Calculated properties

Compound & Symmetry & Case & Theory & Remark & Result \\
\hline
Pt₂Ni₃TiAl₆ & #38 & under uniaxial strain of +0.75% in the [100] direction & rMS-RPBEl & doubtful: the average over energy may be far from the value at the Fermi level itself, and can even change the other way & density of states within about 0.4 eV of the Fermi level 0.453 states/eV per atom \\
InB₇P₆As₂ & #156 & ε_biax = -1.6% in the (0001) plane & HSE06+D3(BJ) & - & density of states within about 0.4 eV of the Fermi level 0.068 states/eV per atom \\
Ti₄Ru₂NiAl₉ & #99 & under uniaxial strain of +1% in the [001] direction & GGA-PBEsol & - & density of states within about 0.4 eV of the Fermi level 0.692 states/eV per atom; energy relative to the unstrained cell 0.361 meV/atom; uniaxial stress, positive in tension 1.030 GPa \\
C4N5S3 & P-1 & -2% uniaxial strain along [010] & r²SCAN+D3(BJ) & - & density of states within about 0.4 eV of the Fermi level 0.185 states/eV per atom \\
TaMoWReSe₈ & #25 & - & DFT-LDA & - & density of states within about 0.4 eV of the Fermi level 0.415 states/eV per atom \\
Ti8CdCu3 & C2/m & +2.4% uniaxial strain along [001] & DFT-LDA & - & density of states within about 0.4 eV of the Fermi level 0.971 states/eV per atom \\
Sr₂Cr₃As₂O₂ & #139 & FM & GGA-PBEsol & - & density of states within about 0.4 eV of the Fermi level 0.733 states/eV per atom; spin polarisation near the Fermi level 32.39 % \\
Ti₂ZrMoS₈ & #10 & -2.25% axial strain along [100] at fixed cross-section & r²SCAN+rVV10 & - & density of states within about 0.4 eV of the Fermi level 0.299 states/eV per atom; spin polarisation near the Fermi level 29.39 %; largest spin moment on one atom 1.275 μB \\
Zr₂PtNiSi₄ & #36 & Cmc21-ordered, unlike-pair fraction 50% & revTPSS & - & density of states within about 0.4 eV of the Fermi level 0.490 states/eV per atom \\
Y₄In₂O & #11 & ε_biax = +2% in the (001) plane & r²SCAN & - & density of states within about 0.4 eV of the Fermi level 0.530 states/eV per atom; energy relative to the unstrained cell 5.073 meV/atom; mean in-plane stress, positive in tension 1.487 GPa \\
Zr₃Ti₅Si₈ & #6 & - & AM05 & - & density of states within about 0.4 eV of the Fermi level 0.390 states/eV per atom \\
PtPdNi₂ & #166 & NSP calculation & GGA-PBEsol & - & density of states within about 0.4 eV of the Fermi level 2.033 states/eV per atom; energy relative to the ferromagnetic start 56.41 meV per Ni atom \\